Computed values

Crystal & Symmetry & Case & Method & Work function Φ [eV] \\
\hline
Hf$_{3}$ZrB$_{4}$N & Pmmm, no. 47 & (111) facet & PBEsol & 3.77 \\
Ti$_{5}$Si$_{3}$C & P6$_{3}$/mcm, no. 193 & (11$\bar{2}$2) facet & r²SCAN & 3.80 \\
Ba$_{5}$Sn$_{3}$ & I4/mcm, no. 140 & (102) facet & r²SCAN & 2.49 \\
Cu3Al & P63/mmc & (20-21) surface & r²SCAN & 4.76 \\